- Sc2PdZn (space group Fm-3m): r2SCAN Bader volume averaged over Sc sites 11.5 Å^3, Bader volume averaged over Pd sites 27.7 Å^3, Bader volume averaged over Zn sites 22.0 Å^3
- BiAlS2 (space group P2/c): r2SCAN C46 -4.8 GPa